Computed values

AlZnScO₄ (space group R3m, #160), -2.4% uniaxial strain along [0001]
functional: DFT (PBEsol)
E(ε) − E(0): 4.494 meV/atom
σ_uniaxial (tensile > 0): -5.306 GPa

ZnMgO₂ (space group R3m, #160), -4.5% uniaxial strain along [11-20]
functional: r2SCAN meta-GGA
E(ε) − E(0): 10.76 meV/atom
σ_uniaxial (tensile > 0): -6.609 GPa

BaB2HfO6 (space group R-3), +1% uniaxial strain along [11-20]
functional: DFT (PBEsol)
E(ε) − E(0): 0.685 meV/atom
σ_uniaxial (tensile > 0): 1.725 GPa

Cu₃BaO₄ (space group Cmmm, #65), +3% uniaxial strain along [001]
functional: CHGNet 0.3.0 (machine-learned potential)
E(ε) − E(0): 1.575 meV/atom
σ_uniaxial (tensile > 0): 1.073 GPa

Mg₃NSb (space group Pm3̄m, #221), +0.8% biaxial strain in the (001) plane
functional: vdW-DF-cx
E(ε) − E(0): 1.174 meV/atom
⟨σ_∥⟩ (tension positive): 1.328 GPa

SnGe (space group P3m1), +1.5% biaxial strain in the (11-20) plane, other dimensions held
functional: MACE-MPA-0+D3(BJ) (machine-learned potential)
E(ε) − E(0): 5.179 meV/atom
⟨σ_∥⟩ (tension positive): 1.865 GPa

Al₂ScCNO (space group R3̄m, #166), +3% uniaxial strain along [11-20], other dimensions held
functional: r2SCAN meta-GGA
E(ε) − E(0): 11.64 meV/atom
σ_uniaxial (tensile > 0): 10.88 GPa

MgCN₂ (space group P6₃/mmc, #194), +2.25% shear strain between [1-100] and [11-20]
functional: r2SCAN meta-GGA
E(ε) − E(0): 0.955 meV/atom
shear stress τ: 1.250 GPa

Hg₃CdTe₄ (space group Amm2, #38), +1.8% shear strain between [001] and [100]
functional: r2SCAN meta-GGA
E(ε) − E(0): 0.630 meV/atom
shear stress τ: 0.335 GPa

Ba2ZrPbO6 (space group Fm-3m), -0.5% uniaxial strain along [111]
functional: DFT (PBEsol)
E(ε) − E(0): 0.217 meV/atom
σ_uniaxial (tensile > 0): -0.923 GPa

Cd₃Mg₂S₃Te₂ (space group R3m, #160), +1.6% uniaxial strain along [11-20]
functional: r2SCAN meta-GGA
E(ε) − E(0): 1.026 meV/atom
σ_uniaxial (tensile > 0): 0.723 GPa

Zn₂MgSeTe₂ (space group Imm2, #44), +2.25% shear strain between [100] and [010]
functional: DFT (PBEsol)
E(ε) − E(0): 0.527 meV/atom
shear stress τ: 0.272 GPa

SnZnCu₂SeTe₃ (space group Cm, #8), +1% biaxial strain in the (001) plane
functional: HSEsol
E(ε) − E(0): 1.166 meV/atom
⟨σ_∥⟩ (tension positive): 0.697 GPa

AlInPSb (space group R3m, #160), -3.6% biaxial strain in the (0001) plane
functional: PET-MAD-S 1.6 (machine-learned potential)
E(ε) − E(0): 23.92 meV/atom
⟨σ_∥⟩ (tension positive): -4.069 GPa

antiperovskite Sr₃NSb, -3% biaxial strain in the (001) plane
functional: DFT (PBEsol)
E(ε) − E(0): 20.68 meV/atom
⟨σ_∥⟩ (tension positive): -4.261 GPa

CaPb2SnTe4 (space group P2/m), +2.4% uniaxial strain along [001]
functional: PET-OMat-S (machine-learned potential)
E(ε) − E(0): 2.336 meV/atom
σ_uniaxial (tensile > 0): 0.931 GPa

Ag2CdSiS4 (space group Pmn21), +3.6% shear strain between [010] and [100]
functional: PBEsol+D3(BJ)
E(ε) − E(0): 0.792 meV/atom
shear stress τ: 0.340 GPa

SnSiO4 (space group I-4), +3% biaxial strain in the (001) plane
functional: r2SCAN meta-GGA
E(ε) − E(0): 1.980 meV/atom
⟨σ_∥⟩ (tension positive): 0.813 GPa

AlB₄N₃P₂ (space group R3m, #160), -1% biaxial strain in the (0001) plane
functional: GFN1-xTB (tight binding)
E(ε) − E(0): 2.582 meV/atom
⟨σ_∥⟩ (tension positive): -4.434 GPa

LaAu2Zn2 (space group I4/mmm), +1.5% uniaxial strain along [001], other dimensions held
functional: MACE-MPA-0 (machine-learned potential)
E(ε) − E(0): 1.438 meV/atom
σ_uniaxial (tensile > 0): 1.425 GPa

AlCuCOCl₄ (space group P1̄, #2), +0.5% uniaxial strain along [100]
functional: rVV10
E(ε) − E(0): 0.038 meV/atom
σ_uniaxial (tensile > 0): 0.079 GPa

AlIrMnTa (space group F4̄3m, #216), +1.5% uniaxial strain along [111], other dimensions held
functional: optPBE-vdW
E(ε) − E(0): 3.705 meV/atom
σ_uniaxial (tensile > 0): 5.527 GPa

BaAg2GeSSe3 (space group P1), +1% uniaxial strain along [100]
functional: r2SCAN meta-GGA
E(ε) − E(0): 0.324 meV/atom
σ_uniaxial (tensile > 0): 0.399 GPa

Hf₃Ge₃N₈ (space group R3̄m, #166), -3% biaxial strain in the (11-20) plane
functional: OFR2
E(ε) − E(0): 25.30 meV/atom
⟨σ_∥⟩ (tension positive): -10.92 GPa

RbO2Cl (space group Cmcm), +3.6% shear strain between [001] and [100]
functional: DFT (PBEsol)
E(ε) − E(0): 0.384 meV/atom
shear stress τ: 0.177 GPa

Hg₄CdSeTe₄ (space group R3m, #160), +3% biaxial strain in the (11-20) plane
functional: DFT (PBEsol)
E(ε) − E(0): 12.16 meV/atom
⟨σ_∥⟩ (tension positive): 1.961 GPa

Cs4AuHCl2 (space group P2/m), +1.5% uniaxial strain along [010]
functional: DFT (PBEsol)
E(ε) − E(0): 0.309 meV/atom
σ_uniaxial (tensile > 0): 0.165 GPa

Al₂Pt₃La (space group P6/mmm, #191), +6.75% shear strain between [0001] and [11-20]
functional: PET-OMAD-S (machine-learned potential)
E(ε) − E(0): 15.52 meV/atom
shear stress τ: 4.091 GPa

Al₂In₂Sc₃N₇ (space group R3̄m, #166), +1% biaxial strain in the (0001) plane
functional: PET-OMat-S (machine-learned potential)
E(ε) − E(0): 3.137 meV/atom
⟨σ_∥⟩ (tension positive): 4.479 GPa

Al₄In₃P₇ (space group R3m, #160), +2.4% uniaxial strain along [1-100]
functional: DFT (PBEsol)
E(ε) − E(0): 4.191 meV/atom
σ_uniaxial (tensile > 0): 2.514 GPa

Zn₄AsPN₆ (space group Cm, #8), -1% biaxial strain in the (010) plane
functional: PBEsol+D3(BJ)
E(ε) − E(0): 2.225 meV/atom
⟨σ_∥⟩ (tension positive): -3.374 GPa

Hg₂Cu₄SiGeS₈ (space group Pm, #6), +0.5% uniaxial strain along [100]
functional: DFT (PBEsol)
E(ε) − E(0): 0.183 meV/atom
σ_uniaxial (tensile > 0): 0.616 GPa